At the PBEsol+SOC level, Bi1 Ni1 Pd6 (space group P4/mmm, No. 123) (uniaxially strained by +2% along [001]) shows a density of states within about 0.2 eV of the Fermi level of 1.420 states/eV per atom, a largest spin moment on one atom of 0.705 μB and a largest orbital moment on one atom, in size of 0.093 μB.
At the MS-B86bl level, Au4 Zr1 (space group I4/m, No. 87) (biaxial ε_∥ = -1%, (001) plane) shows a density of states within about 0.2 eV of the Fermi level of 0.371 states/eV per atom.
At the AM05 level, Ag3 Co1 Sc4 (space group P4/mmm, No. 123) shows a density of states within about 0.2 eV of the Fermi level of 0.897 states/eV per atom and a largest spin moment on one atom of 0.000 μB.
According to WC, Au3InBi (space group P3m1) (+2% biaxial strain in the (0001) plane) has a density of states within about 0.2 eV of the Fermi level of 0.369 states/eV per atom and a mean in-plane stress, positive in tension of 2.486 GPa.
At the DFT-PBEsol level, F1 K2 N2 (space group C2/m, No. 12) shows a density of states within about 0.2 eV of the Fermi level of 0.455 states/eV per atom.
According to HSE12s, Ga2 In1 (space group I4/mmm, No. 139) (biaxial ε_∥ = +3%, (001) plane) has a density of states within about 0.2 eV of the Fermi level of 0.394 states/eV per atom and a mean Fermi velocity of 14.19 10⁵ m/s.
At the DFT-PBEsol level, Au6 Ni2 Ta1 (space group C2/m, No. 12) shows a density of states within about 0.2 eV of the Fermi level of 0.390 states/eV per atom.
At the HISS level, N1 Ni3 (space group P6322, No. 182) (biaxial ε_∥ = +3%, (10-10) plane) shows a density of states within about 0.2 eV of the Fermi level of 0.350 states/eV per atom, an energy relative to the unstrained cell of 16.58 meV/atom and a mean in-plane stress, positive in tension of 8.770 GPa.